First-principles data

Compound & Space group & System & Method & Remark & Solute–vacancy binding energy (positive = attractive) [eV] \\
\hline
hexagonal vanadium(III) nitride & P-6m2 & vacancy-assisted Mn migration, substituting for V, as a complex with a vacant V site & RPBE on r2SCAN geometries & not checked against measurements & 0.08 \\
cubic intermetallic RuTi & Pm-3m & vacancy-assisted Hf migration, on the Ti sublattice, in a pair with one Ti vacancy & RPBE on r2SCAN geometries & not checked against measurements & 0.10 \\
TiSi & Pnma & W migration by the vacancy mechanism, on Ti's site, paired with a vacancy of Ti, axes b < c < a & r2SCAN meta-GGA & not checked against measurements & 0.29 \\
Ni2Al3 & P-3m1 & In migration by the vacancy mechanism, starting from In on Ni's site and a vacancy of Ni, whose lowest pair has In moved to Al's site & optB86b-vdW on r2SCAN geometries & not checked against measurements; the host rearranges differently round the pair and the lone vacancy & 0.86 \\
trigonal tantalum heminitride & P-31m & vacancy-assisted In migration, on the Ta sublattice, in a pair with one Ta vacancy & r2SCAN meta-GGA & not checked against measurements & 0.44 \\
orthorhombic rhodium monosilicide & Pnma & vacancy-assisted Cr migration, replacing rhodium, paired with a rhodium vacancy, b the shortest and c the longest axis & r2SCAN meta-GGA & not checked against measurements & 0.19 \\
cubic nickel monoaluminide & Pm-3m & vacancy-assisted Si migration, starting from Si_Ni + V_Ni, lowest-energy pair with Si moved to the Al site & r2SCAN meta-GGA & not checked against measurements; the host rearranges differently round the pair and the lone vacancy & 0.21 \\
hexagonal niobium diboride & P6/mmm & vacancy-assisted Ni migration, on the Nb sublattice, in a pair with one Nb vacancy & RPBE on r2SCAN geometries & not checked against measurements & -0.05 \\
NbC & Fm-3m & Li migration by the vacancy mechanism, on Nb's site, paired with a vacancy of Nb & RPBE on r2SCAN geometries & not checked against measurements; the ideal crystal is unstable in this method; may not be converged with the cell's size & -0.25 \\
tetragonal iridium(IV) oxide & P4_2/mnm & vacancy-assisted Be migration, on the Ir sublattice, in a pair with one Ir vacancy & r2SCAN meta-GGA & not checked against measurements; a structure wasn't relaxed in its final electronic state & 0.01 \\
hexagonal molybdenum monocarbide & P-6m2 & vacancy-assisted Li migration, on the Mo sublattice, in a pair with one Mo vacancy & PBEsol on r2SCAN geometries & not checked against measurements & 0.46 \\
orthorhombic dinickel silicide & Pnma & vacancy-assisted Zn migration, replacing nickel, paired with a nickel vacancy, b the shortest and c the longest axis & optB86b-vdW on r2SCAN geometries & not checked against measurements & 0.17 \\